First-principles data

| Crystal | Symmetry | Functional | Result |
|---|---|---|---|
| Fe(H2PO2)3 | R-3 | r2SCAN+rVV10 | number of 3d electrons per iron atom in filled states 5.7; centroid of the occupied Fe 3d PDOS (E_VBM = 0) -4.05 eV; number of 1s electrons per hydrogen atom in filled states 1.0; centroid of the occupied H 1s PDOS (E_VBM = 0) -4.37 eV; number of 3p electrons per phosphorus atom in filled states 1.9; centroid of the occupied P 3p PDOS (E_VBM = 0) -5.28 eV |
| Zr3Cu2Al4 | C2/m | r2SCAN | elastic stiffness constant C44 96.3 GPa; elastic stiffness constant C55 56.0 GPa; elastic stiffness constant C66 91.7 GPa; elastic stiffness constant C15 -8.0 GPa; elastic stiffness constant C25 10.0 GPa; elastic stiffness constant C35 -25.4 GPa |
| C11H9ClN4OS2 | P-1 | r2SCAN+rVV10 | electron effective mass for density of states calculations 11 m0; effective conduction band density of states (300 K) 9.7e+20 per cm³; energy of the next conduction band above the lowest one 0.05 eV; effective hole mass 2.8 m0; hole density-of-states effective mass 4.4 m0; effective DOS Nv (T = 300 K) 2.3e+20 per cm³ |
| Sc4Co2Pd | R-3m | r2SCAN | mean Sc Bader volume 12.3 Å^3; mean Co Bader volume 26.0 Å^3; mean Pd Bader volume 23.5 Å^3 |
| Sr3P3N7 | P2/c | HSE06 | calculated minimum direct band gap 4.66 eV; calculated band gap in the presence of spin-orbit coupling 4.54 eV |
| CaMg2SbN | P4/mmm | r2SCAN shifted to the HSE06 gap | calculated absorption onset relative to the band gap 0.02 eV; direct absorption edge (α = 10 μm⁻¹) 1.53 eV; direct contribution to the absorption coefficient at 589 nm 14 per μm; ideal solar cell efficiency η (thickness L = 0.5 μm, direct absorption) 22.1 % |
| NaAgPuBr5 | C2/c | r2SCAN+U | absolute local spin moment on Pu including SOC 4.65 μB; net spin moment with SOC 4.86 μB per formula unit |
| Ca2YZn4Si4 | Immm | r2SCAN | Fermi-level density of states 0.32 per eV per atom |